First-principles data

Compound; Symmetry; Functional; Result
BeAsBr; Cmcm, no. 63; r2SCAN+rVV10; "As 4s electron count per atom (filled states) 1.4; As 4s-band center vs. VBM (occupied states) -11.39 eV; As 4p electron count per atom (filled states) 3.4; As 4p-band center vs. VBM (occupied states) -3.60 eV; Br 4p electron count per atom (filled states) 5.2; Br 4p-band center vs. VBM (occupied states) -3.99 eV"
Y6RuCu5; Cmmm, no. 65; r²SCAN; "Y 4d electron count per atom (filled states) 2.2; DOS-weighted average of E − EF over occupied Y 4d states -1.99 eV; Ru 4d electron count per atom (filled states) 7.5; DOS-weighted average of E − EF over occupied Ru 4d states -1.74 eV; Cu 3d electron count per atom (filled states) 9.7; DOS-weighted average of E − EF over occupied Cu 3d states -3.15 eV"